Calculated properties

Within B3LYP-D4/C-PCM, the aqueous-phase reaction of F⁻ with Si(OH)₃-SiH₃ (Si cluster model) that breaks the Si-Si bond (2 further explicit waters, etchant at 1 mol/L, associative path) (remark: this method missed its lab check; B3LYP-D4 and ωB97M-V disagree, so the saddle may be misplaced) is found to have a G(top) − G(bottom) at 25 °C for the two points that set the ωB97M-V barrier of 68.8 kJ/mol. the splitting of the silicon model compound SiH₂(OH)-SiH₂OH at the Si-Si bond by the HF₂⁻ anion in water (3 further explicit waters, etchant at 1 mol/L, associative path) was studied in B3LYP-D4/C-PCM (remark: this method missed its lab check), where its G(top) − G(bottom) at 25 °C for the two points that set the ωB97M-V barrier equals 81.4 kJ/mol. the silicon nitride wet-etch step in which H2O cleaves the Si-N bond of the model cluster Si(NH₂)₂(OH)-NH₂ in aqueous solution (3 further explicit waters, in pure water, associative path) was studied in B3LYP-D4/C-PCM (remark: this method missed its lab check; ωB97M-V's Si-N barriers are far below those from measured etch rates), where its G(top) − G(bottom) at 25 °C for the two points that set the ωB97M-V barrier equals 61.4 kJ/mol. the aqueous cleavage of the Hf-O bond of Hf(OH)3-OAl(OH)2(H2O) (a cluster model of doped or mixed HfO2) by H3PO4 (3 further explicit waters, etchant at 1 mol/L, a path on which the metal first binds the new group) was studied in B3LYP-D4/C-PCM (remark: this method missed its lab check; the metal has fewer neighbors than in many solids, so may react far more easily than its film; the metal may hold too few waters; ωB97M-V's barriers on metals are below measured ones; forms with a further bridge, which can be much lower, were left out), where its G(top) − G(bottom) at 25 °C for the two points that set the ωB97M-V barrier equals 51.8 kJ/mol. Within B3LYP-D4/C-PCM, acid hydrolysis of the Si–O bond in the SiO₂ cluster model Si(OH)₃-OSi(OH)₃ by aqueous H₃O⁺ (no further explicit waters, etchant at 1 mol/L, associative path) (remark: this method missed its lab check; with so few waters the separated reactants lie too high, so the etchant seems too reactive) is found to have a G(top) − G(bottom) at 25 °C for the two points that set the ωB97M-V barrier of 104.9 kJ/mol. the aqueous cleavage of the Si-H bond of Si(OSiH3)3-H (a cluster model of silicon's native oxide) by F⁻ (3 further explicit waters, etchant at 1 mol/L, associative path) was studied in B3LYP-D4/C-PCM (remark: this method missed its lab check), where its G(top) − G(bottom) at 25 °C for the two points that set the ωB97M-V barrier equals 106.9 kJ/mol. Within B3LYP-D4/C-PCM, the GaCl₂(H₂O)-PH₂ + Br₂ reaction in water (Ga–P bond oxidation, cluster model of GaP) (3 further explicit waters, etchant at 1 mol/L, multistep oxidation) (remark: this method missed its lab check; the metal has fewer neighbors than in many solids, so may react far more easily than its film; the metal may hold too few waters; ωB97M-V's barriers on metals are below measured ones) is found to have a G(top) − G(bottom) at 25 °C for the two points that set the ωB97M-V barrier of 12.6 kJ/mol. the aqueous cleavage of the Si-Cl bond of Si(OSiH3)3-Cl (a cluster model of SiO2 with leftover Cl) by water (helped by HF) (3 further explicit waters, etchant at 1 mol/L, associative path) was studied in B3LYP-D4/C-PCM (remark: this method missed its lab check), where its G(top) − G(bottom) at 25 °C for the two points that set the ωB97M-V barrier equals 63.1 kJ/mol. Within B3LYP-D4/C-PCM, the aqueous cleavage of the Si-C bond of Si(OH)3-CH=CH2 (a cluster model of a low-k film, as made or after a plasma) by acid hydrolysis with H3O⁺ (3 further explicit waters, etchant at 1 mol/L, direct path with no adduct) (remark: this method missed its lab check; probably too high, as the hydronium must stay beside the bond) is found to have a G(top) − G(bottom) at 25 °C for the two points that set the ωB97M-V barrier of 126.6 kJ/mol. Within B3LYP-D4/C-PCM, Si-Si oxidation in Si(SiH₃)₂(OH)-SiH₃ (Si cluster model) by aqueous H₂O₂ + HCl (3 further explicit waters, etchant at 1 mol/L, its parts already together, multistep oxidation) (remark: this method missed its lab check) is found to have a G(top) − G(bottom) at 25 °C for the two points that set the ωB97M-V barrier of 102.0 kJ/mol. aqueous Sn-O scission with F⁻ as the etching species (Sn(OH)₃-OSn(OH)₃ cluster for SnO₂) (2 further explicit waters, etchant at 1 mol/L, a path on which the metal first binds the new group) was studied in B3LYP-D4/C-PCM (remark: this method missed its lab check; the metal has fewer neighbors than in many solids, so may react far more easily than its film; the metal may hold too few waters; ωB97M-V's barriers on metals are below measured ones; forms with a further bridge, which can be much lower, were left out), where its G(top) − G(bottom) at 25 °C for the two points that set the ωB97M-V barrier equals 44.5 kJ/mol. Within B3LYP-D4/C-PCM, the aqueous oxidation of the Si-Si bond of SiH-Si across the dimer of a nine-atom cage cut from Si(100) and capped with H (a cluster model of silicon) by H2O2 (3 further explicit waters, etchant at 1 mol/L, multistep oxidation) (remark: this method missed its lab check) is found to have a G(top) − G(bottom) at 25 °C for the two points that set the ωB97M-V barrier of 125.5 kJ/mol. the aqueous cleavage of the Y-O bond of Y(OH)2(H2O)-OSi(OH)3 (a cluster model of a silicate of Y) by OH⁻ (3 further explicit waters, etchant at 1 mol/L, hydrolysis) was studied in B3LYP-D4/C-PCM (remark: this method missed its lab check; the metal has fewer neighbors than in many solids, so may react far more easily than its film; the metal may hold too few waters; ωB97M-V's barriers on metals are below measured ones; forms with a further bridge, which can be much lower, were left out), where its G(top) − G(bottom) at 25 °C for the two points that set the ωB97M-V barrier equals 25.3 kJ/mol. the aqueous GeH(OH)₂-SiH₃ + HF reaction (Ge–Si cleavage, SiGe cluster model) (3 further explicit waters, etchant at 1 mol/L, associative path) was studied in B3LYP-D4/C-PCM (remark: this method missed its lab check; ωB97M-V's barriers for Ge and SiGe are far above those from measured etch rates), where its G(top) − G(bottom) at 25 °C for the two points that set the ωB97M-V barrier equals 169.6 kJ/mol. H₃O⁺-mediated Si–O bond hydrolysis in Si(CH₃)₂F–OSiH₃ (low-k SiCOH cluster model) in aqueous solution (3 further explicit waters, etchant at 1 mol/L, associative path) was studied in B3LYP-D4/C-PCM (remark: this method missed its lab check; probably too high, as the hydronium must stay beside the bond), where its G(top) − G(bottom) at 25 °C for the two points that set the ωB97M-V barrier equals 108.6 kJ/mol. Within B3LYP-D4/C-PCM, the aqueous cleavage of the Si-O bond of Si(CH2SiH3)(OH)2-OSiH3 (a cluster model of a low-k film or a silane's monolayer) by HF2⁻ (3 further explicit waters, etchant at 1 mol/L, associative path) (remark: this method missed its lab check; a lower path may exist) is found to have a G(top) − G(bottom) at 25 °C for the two points that set the ωB97M-V barrier of 89.8 kJ/mol. Within B3LYP-D4/C-PCM, the aqueous reaction Si(NHSiH₃)(NH₂)₂-NH₂ + OH⁻ (Si–N scission, SiN_x cluster model) (3 further explicit waters, etchant at 1 mol/L, associative path) (remark: this method missed its lab check; ωB97M-V's Si-N barriers are far below those from measured etch rates) is found to have a G(top) − G(bottom) at 25 °C for the two points that set the ωB97M-V barrier of 73.6 kJ/mol. Within B3LYP-D4/C-PCM, the aqueous cleavage of the Ge-Ge bond of Ge(GeH3)(OH)2-GeH3 (a cluster model of germanium) by F⁻ with NH4⁺ (3 further explicit waters, etchant at 1 mol/L, its parts already together, associative path) (remark: this method missed its lab check; ωB97M-V's barriers for Ge and SiGe are far above those from measured etch rates) is found to have a G(top) − G(bottom) at 25 °C for the two points that set the ωB97M-V barrier of 121.6 kJ/mol. Within B3LYP-D4/C-PCM, the aqueous cleavage of the Ga-P bond of Ga(OH)2(H2O)-PH2 (a cluster model of GaP) by OH⁻ (2 further explicit waters, etchant at 1 mol/L, hydrolysis) (remark: this method missed its lab check; the metal has fewer neighbors than in many solids, so may react far more easily than its film; the metal may hold too few waters; ωB97M-V's barriers on metals are below measured ones) is found to have a G(top) − G(bottom) at 25 °C for the two points that set the ωB97M-V barrier of 111.6 kJ/mol. Within B3LYP-D4/C-PCM, the aqueous cleavage of the Si-O bond of Si(OSiH3)2F-OSiH3 (a cluster model of SiO2) by OH⁻ (3 further explicit waters, etchant at 1 mol/L, associative path) (remark: this method missed its lab check) is found to have a G(top) − G(bottom) at 25 °C for the two points that set the ωB97M-V barrier of 39.4 kJ/mol. Within B3LYP-D4/C-PCM, the aqueous cleavage of the Si-Si bond of SiH2(OH)-SiH2OH (a cluster model of silicon) by OH⁻ (3 further explicit waters, etchant at 1 mol/L, associative path) (remark: this method missed its lab check) is found to have a G(top) − G(bottom) at 25 °C for the two points that set the ωB97M-V barrier of 68.5 kJ/mol. Within B3LYP-D4/C-PCM, the splitting of the Si(OH)-Si surface dimer at its Si-Si bond by OH⁻ dissolved in water, on a nine-atom Si(100) cage with added H termination that models silicon (3 further explicit waters, etchant at 1 mol/L, direct path with no adduct) (remark: this method missed its lab check; a lower path may exist) is found to have a G(top) − G(bottom) at 25 °C for the two points that set the ωB97M-V barrier of 75.7 kJ/mol. Within B3LYP-D4/C-PCM, the aqueous cleavage of the Si-N bond of Si(OH)3-NHSiH3 (a cluster model of silicon nitride) by HCl (3 further explicit waters, etchant at 1 mol/L, its parts already together, associative path) (remark: this method missed its lab check; ωB97M-V's Si-N barriers are far below those from measured etch rates) is found to have a G(top) − G(bottom) at 25 °C for the two points that set the ωB97M-V barrier of 64.2 kJ/mol. Within B3LYP-D4/C-PCM, the aqueous cleavage of the Si-F bond of Si(OSiH3)3-F (a cluster model of fluorinated SiO2) by H3PO4 (3 further explicit waters, etchant at 1 mol/L, associative path) (remark: this method missed its lab check) is found to have a G(top) − G(bottom) at 25 °C for the two points that set the ωB97M-V barrier of 66.8 kJ/mol.